DFT results

compound	theory	remark	reaction energy relative to isolated adsorbed species, without coadsorbate interactions [eV]
reaction Mo((CH3)3CN)2(N(CH3)2)(NH)* → Mo((CH3)3CN)2(N(CH3)2)* + NH* on Mo/N-terminated β-Mo2N(001)	r2SCAN+rVV10//rev-vdW-DF2	this method puts whole depositions too far uphill; the program warned about an electronic state	0.18